amorphous SiO2 with 4.1 OH per nm², reaction [C5H9O2]* + HfCl4 → Cl* + [C5H9O2]HfCl3 at a full inhibitor layer of pivalic acid (bound by tBuCOOH + OH* → C5H9O2* + H2O; 2.8 per nm²), 1.45 nm² cell; r2SCAN+rVV10 (remark: one patch of a glass that a learned potential made; the slab has a lower form); Hf–O distance between the reacting atoms in the transition state: 3.72 Å; Cl–Si distance between the reacting atoms in the transition state: 2.73 Å; Hf–Cl distance between the reacting atoms in the transition state: 2.48 Å; O–Si distance between the reacting atoms in the transition state: 1.74 Å